Computed values

| formula | system | method | remark | thermochemical threshold Eth(0 K) [eV] |
|---|---|---|---|---|
| SrI(g) + e⁻ → Sr(g) + I⁻(g) | - | ωB97M-V//ωB97X-D3(BJ) | not checked against measurements; the neutral has a lower form | -0.22 |
| electron-induced heterolytic cleavage of gas-phase PH into the P cation and the H anion | - | PBE0-D3(BJ)//ωB97X-D3(BJ) | not checked against measurements | 12.99 |
| the gas-phase ion-pair formation e⁻ + MoO2Cl2(AsH3) → MoO2Cl2⁻ + AsH3⁺ + e⁻ | - | B2GP-PLYP-D3(BJ)//ωB97X-D3(BJ) | not checked against measurements | 7.49 |
| F⁻ production by DEA to gas-phase GeHF with GeH as the neutral fragment | - | B2GP-PLYP-D3(BJ)//ωB97X-D3(BJ) | not checked against measurements | 1.91 |
| Zr⁺ + I + 2e⁻ channel of gas-phase ZrI electron ionization | - | B2GP-PLYP-D3(BJ)//ωB97X-D3(BJ) | not checked against measurements; includes a large, rough spin-orbit shift; a ground state's spin is unsure; an atom's spin-orbit lowering may be too small | 9.84 |
| the gas-phase dissociative ionization e⁻ + SiMeCl2 → SiCl2 + CH3⁺ + 2 e⁻ | - | B2GP-PLYP-D3(BJ)//ωB97X-D3(BJ) | not checked against measurements | 11.80 |
| gas-phase dissociative ionization e⁻ + GeH3(vinyl) → GeH2(vinyl)⁺ + H + 2 e⁻ | - | CCSD(T)//ωB97X-D3(BJ) | not checked against measurements | 10.71 |
| gas-phase dissociative electron attachment e⁻ + Mg(NH2)(OiPr) → Mg(NH2) + OiPr⁻ | - | B2GP-PLYP-D3(BJ)//ωB97X-D3(BJ) | not checked against measurements | 2.41 |
| reaction MnCl(CO)3(g) + e⁻ → Mn(CO)3⁺(g) + Cl⁻(g) + e⁻ | - | B2GP-PLYP-D3(BJ)//ωB97X-D3(BJ) | not checked against measurements | 7.90 |
| reaction GeCl2Br(g) + e⁻ → GeClBr⁺(g) + Cl⁻(g) + e⁻ | - | CCSD(T)//ωB97X-D3(BJ) | not checked against measurements | 8.30 |
| the gas-phase ion-pair formation e⁻ + Si(OMe)3 → Si(OMe)2⁺ + OCH3⁻ + e⁻ | - | PBE0-D3(BJ)//ωB97X-D3(BJ) | not checked against measurements | 9.81 |
| Cl⁻ production by DEA to gas-phase WHCl4 with WHCl3 as the neutral fragment | - | ωB97M-V//ωB97X-D3(BJ) | not checked against measurements | -0.78 |
| gas-phase ion-pair formation e⁻ + CoCl2(py) → CoCl(py)⁺ + Cl⁻ + e⁻ | py: pyridine | B2GP-PLYP-D3(BJ)//ωB97X-D3(BJ) | not checked against measurements | 7.04 |
| gas-phase dissociative ionization e⁻ + Ni(NMe2) → Ni + NMe2⁺ + 2 e⁻ | - | ωB97M-V//ωB97X-D3(BJ) | not checked against measurements; the double hybrid and the other functionals disagree; a ground state's spin is unsure; the ion is taken intact, though it has a lower isomer | 11.06 |
| Cl⁻ production by DEA to gas-phase RuCl2Br with RuClBr as the neutral fragment | - | ωB97M-V//ωB97X-D3(BJ) | not checked against measurements | -1.21 |
| gas-phase dissociative electron attachment e⁻ + Zr(CF3)(OMe)3 → Zr(CF3)(OMe)2⁻ (rearranged) + OCH3 | - | B2GP-PLYP-D3(BJ)//ωB97X-D3(BJ) | not checked against measurements | 1.95 |
| gas-phase dissociative electron attachment e⁻ + MoO2Cl(NEt2) → MoO2Cl⁻ + NEt2 | - | PBE0-D3(BJ)//ωB97X-D3(BJ) | not checked against measurements; a ground state's spin is unsure | 1.15 |
| the gas-phase ion-pair formation e⁻ + Si(OH)2(OEt)2 → Si(OH)(OEt)2⁺ + OH⁻ + e⁻ | - | r2SCAN-D4//ωB97X-D3(BJ) | not checked against measurements | 10.18 |
| gas-phase dissociative electron attachment e⁻ + Ga(NHMe) → Ga⁻ + NHMe | - | PBE0-D3(BJ)//ωB97X-D3(BJ) | not checked against measurements; an atom's spin-orbit lowering may be too small | 2.90 |
| electron ionization of gaseous Se(CF3)2 with neutral loss of Se(CF3) to leave CF3⁺ and 2 free electrons | - | B2GP-PLYP-D3(BJ)//ωB97X-D3(BJ) | not checked against measurements | 11.65 |
| gas-phase dissociative ionization e⁻ + InMe3(NMe3) → InMe2(NMe3) + CH3⁺ + 2 e⁻ | - | r2SCAN-D4//ωB97X-D3(BJ) | not checked against measurements | 12.70 |
| gas-phase dissociative electron attachment e⁻ + SiMe2Ph → SiMePh + CH3⁻ | - | ωB97M-V//ωB97X-D3(BJ) | not checked against measurements | 2.50 |
| gas-phase ion-pair formation e⁻ + WEtF5 → WF5⁻ + C2H5⁺ + e⁻ | - | B2GP-PLYP-D3(BJ)//ωB97X-D3(BJ) | not checked against measurements | 7.79 |
| gas-phase dissociative ionization e⁻ + GeH2(iPr) → GeH(iPr)⁺ + H + 2 e⁻ | - | CCSD(T)//ωB97X-D3(BJ) | not checked against measurements | 10.47 |